First-principles data

Task: estimate the r²SCAN+D3(BJ) result for Sc3AsS2Se4 [Cm, #8] (under uniaxial strain of +2.25% in the [010] direction).
Answer: longest distance from As to its first shell of neighbours 2.537 Å and mean transverse strain -0.515 %

Task: estimate the MACE-MPA-0 (machine-learned potential) result for Hg4ZnS4Se [R3m, #160].
Answer: elastic constant C44 14.22 GPa, Poisson's ratio (Hill average) 0.352, longitudinal speed of sound in a polycrystal 3.254 km/s, transverse speed of sound in a polycrystal 1.554 km/s and elastic Debye temperature 174.6 K